Relaxed structures from a DFT study of interstitial C at the 90° Shockley partial in C (Fd-3m)

They can include metastable forms and reference structures, such as a clean host or a free molecule. Learned potentials proposed many of the starting structures, and made any amorphous part.

The defect in the dipole's cell (C577, charge -1, net moment 1 μB), relaxed in r2SCAN:
577
Lattice="12.3639 -12.4029 0.0097 13.8274 12.4029 -0.0127 0 0 10.0687" pbc="T T T"
C 12.928 -10.567 0.018
C 14.339 -10.038 0.018
C 9.926 -8.509 0.012
C 14.279 -8.496 0.012
C 11.371 -7.985 0.012
C 15.7 -7.967 0.007
C 6.929 -6.459 0.011
C 11.344 -6.435 0.01
C 15.683 -6.446 0.005
C 8.401 -5.92 0.004
C 12.798 -5.925 0.009
C 12.815 -4.381 0.009
C 14.276 -3.88 0.007
C 5.402 -3.85 0.005
C 9.897 -3.839 0.007
C 9.957 -2.285 0.01
C 14.342 -2.337 0.007
C 2.358 -1.816 0.017
C 11.473 -1.789 0.01
C 15.807 -1.849 0.004
C 15.983 -0.31 0.009
C 24.064 -0.269 -0.002
C 2.196 -0.248 0.035
C 11.626 -0.243 0.02
C 17.634 0.139 0
C 0.709 0.266 0.02
C 4.982 0.315 0.047
C 13.112 0.258 0.011
C 17.757 1.689 0.015
C 13.258 1.804 0.011
C 22.396 1.799 0.001
C 4.836 1.89 0.006
C 8.999 1.932 0.017
C 19.342 2.189 0.022
C 14.755 2.304 0.011
C 23.826 2.345 0
C 10.432 2.38 0.006
C 19.3 3.794 0.014
C 10.488 3.906 0.001
C 14.826 3.851 0.008
C 16.317 4.349 0.01
C 11.935 4.4 0.002
C 20.779 4.36 0.005
C 11.954 5.933 -0.001
C 16.326 5.912 0.005
C 13.401 6.443 0
C 17.796 6.434 0.005
C 13.379 7.987 -0.003
C 17.77 8.004 0
C 10.486 8.487 -0.008
C 14.819 8.505 -0.001
C 14.753 10.054 -0.001
C 11.838 10.562 -0.009
C 8.775 0.449 0.174
C 7.274 0.459 0.842
C 6.948 1.945 1.138
C 17.838 -6.445 1.249
C 20.717 -3.965 1.25
C 7.663 -3.812 1.235
C 20.691 -2.47 1.231
C 7.673 -2.232 1.204
C 20.469 0.158 1.189
C 8.328 2.478 1.246
C 5.482 4.455 1.227
C 10.761 -10.574 1.274
C 12.183 -10.047 1.275
C 12.115 -8.501 1.272
C 16.426 -8.474 1.26
C 9.174 -7.998 1.272
C 13.547 -7.983 1.27
C 9.144 -6.435 1.267
C 13.523 -6.444 1.268
C 19.282 -5.959 1.254
C 6.186 -5.94 1.27
C 10.61 -5.916 1.27
C 14.963 -5.936 1.265
C 19.28 -4.463 1.256
C 10.62 -4.36 1.268
C 14.977 -4.409 1.265
C 6.171 -4.348 1.26
C 12.1 -3.859 1.269
C 16.417 -3.924 1.261
C 16.459 -2.403 1.261
C 3.129 -2.324 1.276
C 12.166 -2.314 1.271
C 17.881 -1.976 1.268
C 22.066 -1.872 1.258
C 4.589 -1.763 1.284
C 13.651 -1.813 1.268
C 9.261 -1.738 1.251
C 13.787 -0.267 1.267
C 21.93 -0.301 1.267
C 4.438 -0.201 1.344
C 9.514 -0.188 1.312
C 15.281 0.225 1.257
C 2.894 0.291 1.306
C 10.97 0.284 1.285
C 24.743 0.258 1.261
C 20.164 1.705 1.273
C 11.103 1.834 1.269
C 15.458 1.768 1.263
C 2.716 1.853 1.27
C 17.011 2.243 1.265
C 12.569 2.33 1.267
C 21.614 2.306 1.267
C 4.103 2.401 1.259
C 17.053 3.812 1.264
C 12.64 3.873 1.262
C 21.543 3.859 1.263
C 8.348 3.963 1.253
C 18.553 4.315 1.27
C 9.786 4.432 1.256
C 14.109 4.376 1.262
C 9.797 5.945 1.255
C 14.128 5.924 1.259
C 18.544 5.912 1.263
C 15.59 6.435 1.26
C 11.233 6.451 1.255
C 11.214 7.983 1.252
C 15.566 7.991 1.258
C 12.641 8.502 1.253
C 17.021 8.523 1.259
C 12.58 10.046 1.251
C 13.997 10.571 1.255
C 13.855 12.143 1.258
C 18.111 -0.499 1.37
C 19.555 -0.528 2.088
C 7.371 -0.157 2.317
C 19.938 -1.979 2.423
C 6.208 2.47 2.434
C 12.933 -10.566 2.535
C 14.342 -10.036 2.536
C 9.929 -8.507 2.533
C 14.28 -8.496 2.53
C 11.373 -7.985 2.531
C 15.701 -7.972 2.524
C 6.928 -6.46 2.529
C 11.345 -6.435 2.529
C 15.683 -6.45 2.523
C 8.4 -5.916 2.523
C 12.799 -5.925 2.528
C 17.117 -5.949 2.515
C 12.814 -4.382 2.527
C 17.122 -4.445 2.519
C 8.398 -4.335 2.513
C 18.559 -3.982 2.523
C 14.274 -3.882 2.526
C 5.434 -3.821 2.524
C 9.891 -3.832 2.528
C 18.558 -2.511 2.514
C 22.802 -2.375 2.511
C 9.941 -2.275 2.533
C 14.337 -2.341 2.528
C 5.39 -2.222 2.516
C 15.793 -1.857 2.524
C 2.351 -1.818 2.529
C 11.465 -1.785 2.535
C 7.02 -1.698 2.452
C 15.914 -0.306 2.521
C 24.071 -0.269 2.522
C 2.192 -0.247 2.54
C 11.616 -0.242 2.55
C 17.362 0.134 2.53
C 22.587 0.24 2.514
C 0.716 0.266 2.527
C 13.108 0.259 2.537
C 17.685 1.687 2.53
C 13.258 1.804 2.526
C 22.393 1.805 2.527
C 4.811 1.941 2.525
C 8.967 1.881 2.515
C 14.755 2.305 2.521
C 23.829 2.346 2.524
C 10.417 2.358 2.523
C 19.301 3.784 2.533
C 10.479 3.896 2.517
C 14.827 3.852 2.519
C 6.204 3.966 2.469
C 11.932 4.393 2.518
C 16.318 4.35 2.518
C 20.782 4.358 2.524
C 7.634 4.457 2.503
C 11.951 5.93 2.514
C 16.329 5.916 2.516
C 7.637 5.957 2.51
C 13.399 6.441 2.515
C 17.803 6.44 2.517
C 9.076 6.452 2.513
C 9.066 7.965 2.509
C 13.378 7.985 2.512
C 17.781 8.021 2.514
C 10.487 8.49 2.508
C 14.817 8.503 2.514
C 14.75 10.051 2.513
C 11.841 10.562 2.507
C 8.822 0.32 2.554
C 19.352 2.162 2.553
C 5.031 0.444 2.699
C 19.357 -0.14 3.422
C 6.522 0.453 3.376
C 6.852 1.933 3.669
C 5.486 4.454 3.749
C 10.764 -10.578 3.795
C 12.186 -10.048 3.795
C 12.115 -8.501 3.791
C 16.426 -8.466 3.787
C 9.176 -7.991 3.792
C 13.548 -7.982 3.789
C 9.145 -6.433 3.785
C 13.524 -6.443 3.787
C 17.843 -6.441 3.77
C 6.184 -5.941 3.786
C 10.61 -5.915 3.787
C 14.965 -5.933 3.784
C 19.285 -5.948 3.779
C 6.17 -4.352 3.78
C 10.621 -4.361 3.785
C 14.98 -4.405 3.785
C 19.284 -4.444 3.782
C 12.1 -3.86 3.786
C 16.423 -3.916 3.782
C 20.706 -3.92 3.773
C 7.658 -3.813 3.771
C 16.47 -2.396 3.787
C 20.684 -2.382 3.765
C 3.119 -2.333 3.781
C 12.168 -2.315 3.788
C 7.665 -2.229 3.753
C 17.901 -1.944 3.788
C 22.075 -1.866 3.76
C 4.557 -1.764 3.78
C 13.651 -1.813 3.787
C 9.222 -1.738 3.811
C 18.004 -0.425 3.78
C 13.785 -0.265 3.791
C 21.941 -0.302 3.761
C 4.289 -0.193 3.841
C 15.261 0.231 3.785
C 2.845 0.285 3.809
C 10.92 0.291 3.821
C 24.763 0.254 3.774
C 11.093 1.835 3.788
C 15.442 1.777 3.781
C 2.713 1.858 3.788
C 12.566 2.329 3.782
C 16.978 2.267 3.776
C 21.629 2.33 3.807
C 4.104 2.417 3.787
C 8.293 2.397 3.756
C 17.04 3.825 3.777
C 8.331 3.926 3.761
C 12.639 3.873 3.778
C 21.549 3.871 3.788
C 18.541 4.327 3.782
C 9.776 4.415 3.771
C 14.108 4.376 3.777
C 9.791 5.938 3.769
C 14.127 5.923 3.774
C 18.54 5.916 3.776
C 11.232 6.443 3.769
C 15.589 6.433 3.775
C 11.216 7.973 3.764
C 15.564 7.988 3.772
C 12.644 8.497 3.768
C 17.017 8.519 3.772
C 12.585 10.041 3.766
C 14.004 10.569 3.771
C 13.872 12.142 3.773
C 9.368 -0.192 3.859
C 20.187 1.772 3.89
C 20.5 0.252 4.142
C 6.429 -0.178 4.831
C 14.282 -8.493 5.048
C 15.704 -7.962 5.043
C 6.924 -6.459 5.048
C 11.343 -6.436 5.047
C 15.688 -6.438 5.041
C 8.398 -5.921 5.04
C 12.799 -5.924 5.046
C 17.128 -5.932 5.033
C 12.814 -4.38 5.045
C 17.141 -4.414 5.038
C 8.401 -4.346 5.03
C 14.276 -3.877 5.044
C 18.59 -3.926 5.044
C 5.401 -3.85 5.038
C 9.895 -3.839 5.042
C 22.813 -2.408 5.022
C 5.342 -2.293 5.029
C 9.956 -2.286 5.045
C 14.34 -2.335 5.045
C 11.471 -1.789 5.045
C 15.803 -1.843 5.043
C 6.795 -1.724 4.963
C 15.938 -0.293 5.041
C 24.093 -0.281 5.023
C 17.434 0.184 5.031
C 22.644 0.198 5.002
C 13.105 0.259 5.047
C 17.676 1.733 5.026
C 13.254 1.806 5.043
C 4.837 1.891 5.041
C 14.748 2.309 5.041
C 23.827 2.338 5.048
C 6.21 2.45 4.966
C 10.432 2.381 5.039
C 10.488 3.907 5.034
C 14.822 3.855 5.038
C 6.2 3.955 4.997
C 7.633 4.446 5.017
C 11.935 4.4 5.034
C 16.311 4.355 5.038
C 20.767 4.36 5.043
C 7.637 5.949 5.021
C 11.954 5.933 5.031
C 16.323 5.914 5.035
C 9.075 6.449 5.024
C 13.401 6.442 5.032
C 17.793 6.435 5.035
C 9.065 7.966 5.025
C 13.38 7.984 5.03
C 17.769 8.004 5.031
C 10.493 8.476 5.017
C 14.82 8.503 5.032
C 14.755 10.051 5.033
C 11.849 10.549 5.02
C 12.935 -10.566 5.055
C 14.343 -10.037 5.054
C 9.923 -8.514 5.052
C 11.37 -7.987 5.05
C 18.621 -2.396 5.056
C 20.067 -1.904 5.106
C 2.36 -1.817 5.051
C 2.201 -0.248 5.071
C 11.623 -0.242 5.056
C 0.719 0.265 5.057
C 4.982 0.316 5.082
C 22.392 1.777 5.053
C 9 1.932 5.051
C 19.268 2.248 5.072
C 19.271 3.818 5.051
C 8.775 0.449 5.208
C 20.438 -0.417 5.493
C 7.274 0.459 5.877
C 7.672 -2.231 6.239
C 21.911 -0.435 6.157
C 6.949 1.945 6.172
C 10.764 -10.581 6.309
C 12.186 -10.049 6.311
C 12.115 -8.502 6.307
C 16.428 -8.472 6.295
C 9.156 -8.02 6.307
C 13.549 -7.981 6.305
C 9.133 -6.445 6.302
C 13.526 -6.44 6.303
C 17.841 -6.442 6.284
C 19.284 -5.957 6.289
C 6.182 -5.936 6.305
C 10.605 -5.922 6.304
C 14.969 -5.928 6.3
C 19.286 -4.458 6.295
C 10.617 -4.363 6.303
C 14.986 -4.395 6.299
C 6.17 -4.347 6.295
C 20.717 -3.966 6.315
C 12.098 -3.86 6.304
C 16.435 -3.899 6.296
C 7.661 -3.812 6.27
C 20.714 -2.474 6.337
C 16.489 -2.363 6.298
C 3.129 -2.324 6.31
C 12.164 -2.313 6.307
C 17.936 -1.886 6.301
C 22.114 -1.939 6.288
C 4.589 -1.763 6.319
C 13.649 -1.811 6.305
C 9.261 -1.738 6.286
C 13.781 -0.264 6.306
C 18.058 -0.327 6.282
C 9.514 -0.188 6.348
C 15.265 0.236 6.301
C 24.75 0.249 6.289
C 2.895 0.291 6.342
C 10.97 0.284 6.321
C 11.103 1.835 6.304
C 15.443 1.781 6.301
C 2.718 1.854 6.305
C 21.553 2.226 6.308
C 12.569 2.331 6.303
C 16.977 2.275 6.304
C 4.104 2.402 6.294
C 8.329 2.477 6.28
C 17.035 3.831 6.301
C 21.503 3.824 6.298
C 12.64 3.874 6.297
C 8.349 3.962 6.286
C 18.533 4.342 6.309
C 9.786 4.431 6.288
C 14.109 4.377 6.298
C 5.483 4.457 6.262
C 9.798 5.944 6.287
C 14.127 5.924 6.294
C 18.536 5.922 6.299
C 11.235 6.448 6.288
C 15.589 6.435 6.295
C 11.218 7.975 6.286
C 15.566 7.991 6.293
C 12.645 8.497 6.287
C 17.021 8.523 6.293
C 12.585 10.037 6.284
C 14 10.568 6.289
C 13.859 12.139 6.293
C 4.438 -0.201 6.38
C 19.899 1.707 6.363
C 19.526 0.164 6.468
C 7.37 -0.157 7.351
C 17.121 -5.943 7.547
C 8.396 -4.337 7.547
C 18.567 -3.966 7.547
C 7.019 -1.697 7.486
C 24.047 -0.284 7.523
C 17.401 0.175 7.542
C 22.532 0.205 7.496
C 22.362 1.769 7.538
C 8.968 1.881 7.55
C 23.813 2.329 7.546
C 6.208 2.469 7.468
C 6.204 3.964 7.502
C 7.634 4.454 7.536
C 7.638 5.952 7.542
C 9.081 6.439 7.548
C 13.378 7.984 7.549
C 10.494 8.476 7.549
C 14.817 8.503 7.55
C 14.75 10.05 7.549
C 11.846 10.553 7.541
C 12.933 -10.567 7.569
C 14.342 -10.036 7.57
C 9.917 -8.521 7.562
C 14.281 -8.495 7.563
C 11.367 -7.991 7.563
C 15.703 -7.971 7.558
C 6.923 -6.462 7.562
C 11.342 -6.439 7.562
C 15.686 -6.446 7.556
C 8.395 -5.92 7.556
C 12.798 -5.926 7.561
C 12.815 -4.381 7.56
C 17.13 -4.434 7.551
C 14.278 -3.876 7.558
C 5.433 -3.82 7.559
C 9.889 -3.834 7.562
C 18.582 -2.481 7.553
C 22.817 -2.397 7.556
C 9.94 -2.275 7.567
C 14.343 -2.334 7.559
C 5.389 -2.221 7.551
C 19.97 -1.952 7.608
C 2.35 -1.819 7.565
C 11.465 -1.785 7.57
C 15.805 -1.84 7.557
C 15.937 -0.29 7.558
C 2.19 -0.248 7.576
C 11.617 -0.241 7.587
C 0.712 0.265 7.562
C 8.822 0.32 7.588
C 13.111 0.26 7.577
C 17.663 1.727 7.583
C 13.259 1.806 7.566
C 4.811 1.94 7.56
C 19.262 2.241 7.607
C 14.755 2.307 7.565
C 10.418 2.357 7.557
C 19.269 3.815 7.581
C 10.48 3.895 7.551
C 14.825 3.854 7.56
C 11.932 4.393 7.554
C 16.314 4.354 7.562
C 20.764 4.353 7.559
C 11.952 5.93 7.55
C 16.326 5.918 7.557
C 13.4 6.44 7.552
C 17.8 6.445 7.557
C 9.073 7.943 7.553
C 17.779 8.022 7.551
C 5.031 0.443 7.733
C 19.681 -0.462 7.819
C 6.521 0.453 8.411
C 18.141 -0.461 8.698
C 6.851 1.932 8.704
C 10.753 -10.581 8.82
C 12.18 -10.051 8.824
C 12.112 -8.504 8.822
C 16.424 -8.469 8.821
C 9.169 -8.001 8.82
C 13.546 -7.984 8.821
C 9.142 -6.437 8.816
C 13.524 -6.443 8.819
C 17.84 -6.446 8.801
C 19.282 -5.955 8.808
C 6.183 -5.94 8.821
C 10.609 -5.918 8.819
C 14.965 -5.933 8.815
C 19.281 -4.457 8.81
C 6.17 -4.351 8.815
C 10.62 -4.362 8.818
C 14.981 -4.403 8.815
C 20.716 -3.959 8.815
C 12.101 -3.86 8.819
C 16.424 -3.913 8.81
C 7.658 -3.813 8.805
C 20.69 -2.456 8.824
C 16.475 -2.386 8.811
C 3.119 -2.333 8.817
C 12.169 -2.314 8.821
C 7.665 -2.228 8.787
C 17.91 -1.945 8.797
C 22.069 -1.875 8.802
C 4.556 -1.764 8.814
C 13.656 -1.811 8.82
C 9.222 -1.738 8.845
C 13.799 -0.265 8.828
C 21.935 -0.303 8.774
C 15.294 0.231 8.83
C 20.485 0.167 8.836
C 2.843 0.285 8.843
C 24.728 0.254 8.802
C 20.147 1.721 8.833
C 11.094 1.835 8.824
C 15.457 1.774 8.831
C 2.711 1.857 8.822
C 12.567 2.329 8.82
C 16.991 2.257 8.837
C 21.601 2.301 8.812
C 4.103 2.416 8.82
C 8.293 2.396 8.791
C 17.044 3.822 8.828
C 8.331 3.924 8.796
C 12.639 3.873 8.815
C 21.538 3.856 8.811
C 18.54 4.336 8.83
C 9.778 4.41 8.806
C 14.109 4.376 8.816
C 5.485 4.451 8.781
C 9.794 5.929 8.805
C 14.127 5.923 8.812
C 18.538 5.919 8.819
C 11.233 6.442 8.808
C 15.589 6.434 8.813
C 11.217 7.974 8.807
C 15.564 7.989 8.809
C 12.643 8.499 8.806
C 17.016 8.519 8.809
C 12.583 10.045 8.804
C 14 10.57 8.807
C 13.856 12.14 8.805
C 4.288 -0.194 8.876
C 9.368 -0.192 8.894
C 10.921 0.291 8.856
C 6.429 -0.178 9.865
C 6.795 -1.724 9.998
C 19.995 -0.436 10.036
C 6.209 2.449 10
C 6.199 3.954 10.031
C 17.119 -5.943 10.064
C 17.127 -4.435 10.067
C 8.402 -4.345 10.063
C 18.566 -3.958 10.067
C 18.582 -2.461 10.067
C 22.798 -2.375 10.066
C 5.342 -2.294 10.063
C 19.994 -1.932 10.06
C 22.598 0.233 10.058
C 7.632 4.444 10.051
C 7.637 5.946 10.054
C 9.079 6.438 10.06
C 9.069 7.945 10.058
